DFT results

## LiCuCO3 [P21/c, #14], H interstitial defect
HSE results
(0/+) thermodynamic transition level above the valence band edge: 0.20 eV
donor ionization energy (0/+): 3.37 eV
acceptor ionization energy (-/0): 1.60 eV
(-/0) thermodynamic transition level below the conduction band edge: 1.96 eV

## Ba2LaSbO6 [R-3], N on O's site
DD-RSH-CAM results
remark: further charges may be stable
(2+/3+) thermodynamic transition level above the valence band edge: 1.24 eV
(2+/3+) thermodynamic transition level below the conduction band edge: 6.00 eV
(0/2+) thermodynamic transition level above the valence band edge: 2.68 eV
(0/2+) thermodynamic transition level below the conduction band edge: 4.56 eV
acceptor ionization energy (-/0): 3.40 eV
(-/0) thermodynamic transition level below the conduction band edge: 3.84 eV

## Ti2Ni2GaSb [I-42d, #122], Te substitutional on Sb
HSE results
remark: further charges may be stable
(0/+) thermodynamic transition level above the valence band edge: 0.70 eV
donor ionization energy (0/+): 0.01 eV

## monoclinic zirconium oxide, N substitutional on O
HSE results
(4+/5+) thermodynamic transition level above the valence band edge: 0.85 eV
(4+/5+) thermodynamic transition level below the conduction band edge: 4.36 eV
(2+/4+) thermodynamic transition level above the valence band edge: 1.48 eV
(2+/4+) thermodynamic transition level below the conduction band edge: 3.73 eV
(-/2+) thermodynamic transition level above the valence band edge: 1.81 eV
(-/2+) thermodynamic transition level below the conduction band edge: 3.40 eV